DFT results

DFT (LDA) gives the lithium silver tin nitride LiAgSnN2 (P-4m2) a mean atomic volume of 13.5 A^3/atom. DFT (LDA) gives the copper scandium aluminum oxide CuSc2AlO5 (P3m1) (remark: doubtful: it includes the strain energy of another functional's geometry) an E_f of -3.03 eV atom⁻¹. PET-OMAD-S (machine-learned potential) predicts that Zr3Pt2NiGe3 (P3m1) (+1% biaxial strain in the (11-20) plane) has a mean atomic volume of 18.6 A^3/atom. MS-B86bl predicts that BaNdV2O5 (P4/mmm) (remark: doubtful) has an electronic density of states near the Fermi level (within about 0.2 eV) of 0.873 states/eV per atom and a spin polarisation of the electronic states near the Fermi level of 85.01 %. DFT (r2SCAN) predicts that Ag2 Ge1 Hg1 S2 Te2 (Aem2) has a theoretical direct band gap of 0.512 eV. GFN1-xTB (tight binding) gives 1T-niobium disulfide (-1.5% [0001] uniaxial strain) (remark: doubtful: it relaxed to a cell whose proportions differ from the given one's by over 8%) a mean atomic volume of 15.3 A^3/atom. MACE-MPA-0 (machine-learned potential) gives Ca3GeO5 (P-43m) a lowest optical phonon frequency at Γ (imaginary shown as negative) of 121.9 1/cm. PBEsol+DMFT gives the titanium platinum oxide Ti3PtO (Pm-3m) a theoretical Eg of 0.00 eV. DFT (PBEsol) predicts that wolframite InTaO4 (P2/c) (+1% biaxial strain in the (010) plane) (remark: doubtful) has a mh* (harmonic average over directions) of 1.978 mₑ. DFT (r2SCAN) gives Ge1 Pb4 Te5 (I4) a mean atomic volume of 33.7 A^3/atom. PBEsol+SOC predicts that the Sc-Co-Ga compound Sc5CoGa4 (P4/mmm) has a magnetic moment per atom of 0.06 μB/atom. rev-vdW-DF2 gives the tin platinum sulfide SnPt3S8 (C2/m) (under biaxial strain of +2.4% in the (100) plane) an E(ε) − E(0) of 12.03 meV/atom and an average in-plane normal stress (+ tensile, − compressive) of 4.122 GPa.